First-principles data

1. Ra2CmSbO6 (Fm-3m): r2SCAN shifted to the HSE06 gap photon energy at which the direct absorption coefficient reaches 10 μm⁻¹ 5.39 eV, linear absorption coefficient (direct transitions, 589 nm) 0.00 per μm, ideal solar cell efficiency η (thickness L = 0.5 μm, direct absorption) 0.0 %
2. AcK₄Np₃O₁₂ (Im-3m): r2SCAN shifted to the HSE06 gap photon energy at which the direct absorption coefficient reaches 10 μm⁻¹ 3.08 eV, linear absorption coefficient (direct transitions, 589 nm) 0.00 per μm, ideal solar cell efficiency η (thickness L = 0.5 μm, direct absorption) 4.7 %